{"formula": "Ba4In5GaSi2", "sg": "Imm2", "xc": "r2SCAN meta-GGA", "remark": "doubtful: the cell and its end members may not have kept one structure", "energy relative to the composition-weighted average of Ba2Ga3Si and Ba2In3Si in their P-6m2 forms [meV/atom]": -4.863}
{"formula": "Ba4In3Ga3Si2", "sg": "Imm2", "xc": "PET-OMat-S (machine-learned potential)", "remark": "doubtful: the cell and its end members may not have kept one structure", "energy relative to the composition-weighted average of Ba2Ga3Si and Ba2In3Si in their P-6m2 forms [meV/atom]": 13.99}